With DFT-r2SCAN, we obtain for Zr3MoIn2C2 (P3m1) (remark: doubtful) an electron-phonon coupling constant λ of 0.516.
With vdW-DF2, we obtain for Mg4SnSb (P4/mmm, no. 123) (remark: doubtful) an electronic density of states near the Fermi level (within about 0.2 eV) of 0.435 states/eV per atom.